We ran r2SCAN meta-GGA on TiCoAl (space group P63/mmc) and found that its plasma frequency is 1.35 eV, its rms Fermi velocity is 2.95 ×10⁵ m/s, its resistivity times mean free path is 80.6 ×10⁻¹⁶ Ω m², its lowest plasma frequency is 1.24 eV, its highest plasma frequency is 1.55 eV and its resistivity times mean free path along best axis is 63.3 ×10⁻¹⁶ Ω m².
When CaAg2AlS4 (space group I-42m) is calculated with r2SCAN meta-GGA, the plasma frequency is 2.47 eV, the rms Fermi velocity is 3.37 ×10⁵ m/s, the resistivity times mean free path is 31.8 ×10⁻¹⁶ Ω m², the lowest plasma frequency is 1.33 eV, the highest plasma frequency is 2.88 eV and the resistivity times mean free path along best axis is 24.6 ×10⁻¹⁶ Ω m².
We ran r2SCAN meta-GGA on BaCu2Ga5 (space group Immm) and found that its plasma frequency is 4.98 eV, its rms Fermi velocity is 7.25 ×10⁵ m/s, its resistivity times mean free path is 15.4 ×10⁻¹⁶ Ω m², its lowest plasma frequency is 4.33 eV, its highest plasma frequency is 5.72 eV and its resistivity times mean free path along best axis is 12.4 ×10⁻¹⁶ Ω m².
We ran r2SCAN meta-GGA on W7Mo (space group Im-3m) and found that its plasma frequency is 7.48 eV, its rms Fermi velocity is 9.38 ×10⁵ m/s and its resistivity times mean free path is 8.76 ×10⁻¹⁶ Ω m².